Computed values

PET-OMat-S (machine-learned potential) predicts that Zn substituting for Li in Li2AuP (space group P63/mmc) (1 in 16) has a substitution energy of 1.4 eV.
GGA-PBEsol gives gallium at the platinum position in orthorhombic CoPtSi₂ (space group Pmn2₁, no. 31) (1 in 8) a substitution energy of 2.5 eV.
GGA-PBE predicts that oxygen at the nitrogen position in hexagonal HfWN₂ (space group P6̄m2, no. 187) (1 in 18) has a substitution energy of -0.4 eV.
MACE-MPA-0 (machine-learned potential) predicts that Ru substituting for Mo in VMoN2 (space group P-6m2) (1 in 8) has a substitution energy of 1.6 eV.
GGA-PBEsol predicts that germanium at the nitrogen position in rhombohedral Al₃NO₃ (space group R3̄m, no. 166) (1 in 4) has a substitution energy of 8.8 eV.
GGA-PBE gives tin at the gallium position in chalcopyrite AgGaTe₂ (1 in 8) (remark: doubtful: it includes the strain energy of another functional's geometry) a substitution energy of 0.9 eV.
GGA-PBE predicts that tin at the silicon position in cubic Si₄GeC₃ (space group P4̄3m, no. 215) (1 in 16) has a substitution energy of 1.5 eV.
GGA-PBE gives B substituting for Ge in α-cristobalite GeO2 (space group P41212) (1 in 8) a substitution energy of 0.4 eV.
SevenNet-l3i5 (machine-learned potential) predicts that aluminum at the silicon position (site 4 of 5) in trigonal TaSi₅C₆ (space group P3m1, no. 156) (1 in 20) has a substitution energy of 0.7 eV.
vdW-DF2 gives niobium at the zirconium position in trigonal Hf₂ZrBC₂ (space group P3m1, no. 156) (1 in 4) (remark: doubtful: it includes the strain energy of another functional's geometry) a substitution energy of 0.2 eV.
PET-OMat-S (machine-learned potential) predicts that phosphorus at the silicon position (site 3 of 4) in tetragonal ordered Sn₀.₁₂₅Si₀.₈₇₅ (space group P4̄m2, no. 115) (1 in 28) has a substitution energy of 0.2 eV.
PET-MAD-S 1.6 (machine-learned potential) predicts that germanium at the nitrogen position (next to 1 Al and 5 Sc) in orthorhombic ordered Sc₀.₇₅Al₀.₂₅N (space group Cmmm, no. 65) (1 in 16) has a substitution energy of 8.3 eV.